[PET-OMat-S (machine-learned potential)] HfTa₃C₄ (hafnium tantalum carbide) (space group Pm-3m): E_form = -0.75 eV per atom